Calculated properties

YScSn (P4/nmm) was studied in DFT-r2SCAN, where its ΔEf equals -0.8 eV atom⁻¹.
Within DFT-HSE06, W3Nb (Ama2) (remark: doubtful: it includes the strain energy of another functional's geometry) is found to have a ΔEf of 0.1 eV atom⁻¹.
MgZrAu2 (P63/mmc) was studied in r2SCAN+SOC, where its ΔEf equals -0.6 eV atom⁻¹.
Within DFT-PBEsol, BeZn3S2Se2 (Amm2) is found to have a ΔEf of -0.8 eV atom⁻¹.
LaPdTe (P-6m2) was studied in rev-vdW-DF2, where its ΔEf equals -1.1 eV atom⁻¹.
Within DFT-PBEsol, LaHf2Zn (P4/mmm) is found to have a ΔEf of 0.0 eV atom⁻¹.
Cd4SSe2Te (P2/m) was studied in DFT-r2SCAN, where its ΔEf equals -0.6 eV atom⁻¹.
Within MS-B86bl, BaMg2SbBi (P3m1) is found to have a ΔEf of -0.7 eV atom⁻¹.
Within DFT-HSE06, ZnCdSn2P3As (P1) (remark: doubtful: it includes the strain energy of another functional's geometry) is found to have a ΔEf of -0.2 eV atom⁻¹.
Within r2SCAN+D4, AgCuF6 (R-3) is found to have a ΔEf of -1.4 eV atom⁻¹.
Within DFT (LDA), Au3NbSe2Te2 (Cmm2) (remark: doubtful: it includes the strain energy of another functional's geometry) is found to have a ΔEf of -0.2 eV atom⁻¹.
AuMnSb (P4/nmm) was studied in MACE-MPA-0 (machine-learned potential) (remark: not the ground state), where its ΔEf equals 0.2 eV atom⁻¹.
MgCd3SeS3 (R3m) was studied in DFT-PBEsol, where its ΔEf equals -0.8 eV atom⁻¹.
GaAl3N2As2 (Cm) was studied in DFT (LDA), where its ΔEf equals -0.7 eV atom⁻¹.
Within DFT-PBEsol, CsRb2Bi3Te2SSe3 (Cm) is found to have a ΔEf of -0.7 eV atom⁻¹.
LaAuSi (Pmma) was studied in PET-OMAD-S (machine-learned potential), where its ΔEf equals -0.8 eV atom⁻¹.
Within rVV10, Sr2Zr3O8 (C2/m) (remark: doubtful: it includes the strain energy of another functional's geometry) is found to have a ΔEf of -3.5 eV atom⁻¹.
Within DFT-r2SCAN, LaHfRh2 (P4/mmm) is found to have a ΔEf of -0.8 eV atom⁻¹.
Zn5S3Se2 (I-4m2) was studied in r2SCAN+D3(BJ) (remark: doubtful: it includes the strain energy of another functional's geometry), where its ΔEf equals -0.9 eV atom⁻¹.
Within r2SCAN+D3(BJ)+SOC, Ga5As2Sb3 (R3m) (remark: doubtful: it includes the strain energy of another functional's geometry) is found to have a ΔEf of -0.3 eV atom⁻¹.
Within DFT (LDA), ScAuTe2 (R-3m) (remark: doubtful: it includes the strain energy of another functional's geometry) is found to have a ΔEf of -0.6 eV atom⁻¹.
Mn5SSe3Te (R3m) was studied in DFT-PBEsol (remark: not the ground state), where its ΔEf equals -0.1 eV atom⁻¹.
Within TM, SrPtZn2 (R3m) (remark: doubtful: it includes the strain energy of another functional's geometry) is found to have a ΔEf of -0.4 eV atom⁻¹.
Within DFT-PBEsol, Ag3ScIn2Te6 (C2) is found to have a ΔEf of -0.3 eV atom⁻¹.